rev-vdW-DF2 run on reaction Si2H6* → 2 SiH3* on Si-terminated hexagonal MoSi2(10-11) (remark: the saddle is mainly another motion than the bond's breaking) finished: stretched Si–Si distance of the dissociating bond in the transition state = 2.36 angstrom, TS imaginary mode frequency with a frozen slab (absolute value) = 248 cm⁻¹, q_ads(TS), net Bader charge = -0.39 e, ZPVE correction to the forward barrier height = -0.06 eV
rev-vdW-DF2 run on Si2H6* → 2 SiH3* on F-precovered Mo(110) (7.1 F/nm²), 1.12 nm² cell (remark: the layer rearranges into a higher form than its reference, and a lower one may exist; further bonds break past the saddle) finished: stretched Si–Si distance of the dissociating bond in the transition state = 3.52 angstrom, TS imaginary mode frequency with a frozen slab (absolute value) = 63 cm⁻¹, q_ads(TS), net Bader charge = -0.47 e, ZPVE correction to the forward barrier height = -0.01 eV
rev-vdW-DF2 run on Si2* → 2 Si* on Al/Rh-terminated RhAl(110) finished: stretched Si–Si distance of the dissociating bond in the transition state = 3.39 angstrom, TS imaginary mode frequency with a frozen slab (absolute value) = 76 cm⁻¹, q_ads(TS), net Bader charge = 0.59 e, ZPVE correction to the forward barrier height = -0.01 eV
rev-vdW-DF2 run on reaction Si2* → 2 Si* on Ni/Si-terminated NiSi(111) (remark: the barrier may be far too high, as the path may not begin at the reactant's lowest pose) finished: stretched Si–Si distance of the dissociating bond in the transition state = 3.11 angstrom, TS imaginary mode frequency with a frozen slab (absolute value) = 23 cm⁻¹, q_ads(TS), net Bader charge = 0.33 e, ZPVE correction to the forward barrier height = -0.01 eV
rev-vdW-DF2 run on SiH3SiH2SiH2* → SiH3SiH2* + SiH2* reaction on silicon-terminated MnP-type RhSi(011) (axes b < a < c) (remark: the saddle has no imaginary mode on a rigid slab) finished: stretched Si–Si distance of the dissociating bond in the transition state = 3.53 angstrom, q_ads(TS), net Bader charge = 0.48 e, ZPVE correction to the forward barrier height = -0.02 eV
rev-vdW-DF2 run on SiH3SiH2SiH2* dissociation to SiH2SiH2* + SiH3* on NiSi2(111)-Si finished: stretched Si–Si distance of the dissociating bond in the transition state = 2.60 angstrom, TS imaginary mode frequency with a frozen slab (absolute value) = 158 cm⁻¹, q_ads(TS), net Bader charge = 0.10 e, ZPVE correction to the forward barrier height = -0.04 eV
rev-vdW-DF2 run on Si2H6* -> 2 SiH3* on Si-terminated tetragonal WSi2(112) finished: stretched Si–Si distance of the dissociating bond in the transition state = 2.57 angstrom, TS imaginary mode frequency with a frozen slab (absolute value) = 175 cm⁻¹, q_ads(TS), net Bader charge = 0.04 e, ZPVE correction to the forward barrier height = -0.03 eV
rev-vdW-DF2 run on the reaction SiH3SiH2* → SiH3* + SiH2* on Si-terminated C49-TiSi2(021) (axes a < c < b) finished: stretched Si–Si distance of the dissociating bond in the transition state = 2.65 angstrom, TS imaginary mode frequency with a frozen slab (absolute value) = 51 cm⁻¹, q_ads(TS), net Bader charge = -0.54 e, ZPVE correction to the forward barrier height = -0.05 eV
rev-vdW-DF2 run on SiH3SiH2SiH2* dissociation to SiH3SiH2* and SiH2* on the Si termination of ZrSi2(021) (c < a < b setting) finished: stretched Si–Si distance of the dissociating bond in the transition state = 2.71 angstrom, TS imaginary mode frequency with a frozen slab (absolute value) = 51 cm⁻¹, q_ads(TS), net Bader charge = -0.55 e, ZPVE correction to the forward barrier height = -0.06 eV